- aqueous cleavage of the Si-N bond of Si(OSi(OH)3)(OH)2-NHSiH3 (a cluster model of nitride with silica on it) by water (helped by H3PO4), 3 additional explicit water molecules, 1 M etchant, associative mechanism: B3LYP-D4/C-PCM (remark: this method missed its lab check; ωB97M-V's Si-N barriers are far below those from measured etch rates) free energy difference at 25 °C between the two points that fix the ωB97M-V barrier (upper minus lower) 21.7 kJ mol⁻¹
- Ti at the coincidence-site-lattice (CSL) interface of Cu(111) and trigonal Ta2N(0001) with Ta termination, 1 solute per 0.72 nm², 13:9 surface unit cell match, twist angle 13.9°, Ta2N strain -1.2% and -1.2%: r²SCAN (remark: not checked against measurements; an idealized interface, with no sites tried inside the Ta2N; the conductor would break within itself first) free-surface segregation energy of a solute from a substitutional site in bulk Cu to the Ta2N fracture surface (negative if bound) -0.18 eV
- gaseous WOCl4(AsH3), name: (arsine)tetrachlorooxotungsten: ωB97M-V//ωB97X-D3(BJ) (remark: DFT may falsely share the charge between the ion's pieces) E_cation(relaxed, weakly bound fragments) − E_cation(neutral geometry) -1.14 eV
- Ru(0001), with a quarter layer of O in hcp hollows (2×2), surface O atom (bonded to 3 Ru, and to Mo of the adsorbate; 0.1 Å above the adsorbate-free surface's top heavy atom) beside intact adsorbed MoF6, coverage 0.99 per nm²: RPBE ΔSCF on r²SCAN+rVV10 geometries (remark: its lab check passed, but had no case like this; partly dissociated, with a bond stretched by over 18%) BE(O 1s) relative to the Fermi edge with single-line experimental calibration 530.65 eV
- dried amorphous SiO2, with strained, exposed Si and 1.4 free OH per nm², C atom (in CH3; bonded to 3 H, and to Si of the surface) of reacted AlMe2Cl (split into CH3AlCl (on O) and CH3 (on Si)), coverage 0.69 per nm²: HSE06 ΔSCF on r²SCAN+rVV10 geometries (remark: its lab check passed, but had no case like this; one small patch, and a learned potential made the glass; the surface is metastable, as it has a lower form; other products may be lower) C 1s binding energy (referenced to the vacuum level of the adsorbate-free surface, calibrated to one measured line) 290.57 eV
- Rh [#225], free-standing 0.98 nm diameter [100] nanowire, 21 atoms per period: RPBE on rescaled r²SCAN geometries (remark: functionals differ widely on its moments) highest atom-resolved magnetic moment 0.00 Bohr magnetons
- one Fe adatom on free-standing monolayer h-BN carrying a single Stone-Wales defect, at the highest point of the minimum-energy path through the sheet: r²SCAN+rVV10 (remark: the atom heals the defect) vertical displacement from the sheet midplane, upward positive -1.81 angstrom, atoms-in-molecules (AIM) charge on Fe 0.41 e, local magnetic moment on the Fe atom from Hirshfeld partitioning 3.94 Bohr magnetons, M_tot 4 Bohr magnetons, nearest-neighbour Fe–N distance 2.00 angstrom, nearest-neighbour Fe–B distance 2.10 angstrom
- freestanding Hf0.5Zr0.5O2 membrane with (011) faces and 12 cation layers, derived from the centrosymmetric Pbcn polymorph, indices in the a, b, c = 4.9, 5.7, 5.2 Å setting, Hf/Zr alternating plane by plane, adsorbate-free: r²SCAN+rVV10 (remark: not checked against measurements) cation layer 1–2 spacing (numbering from the higher-E_vac side) 1.555 angstrom, cation layer 2–3 spacing (numbering from the higher-E_vac side) 1.963 angstrom, cation layer 3–4 spacing (numbering from the higher-E_vac side) 1.999 angstrom, cation layer 4–5 spacing (numbering from the higher-E_vac side) 1.873 angstrom, cation layer 5–6 spacing (numbering from the higher-E_vac side) 1.906 angstrom, cation layer 6–7 spacing (numbering from the higher-E_vac side) 1.949 angstrom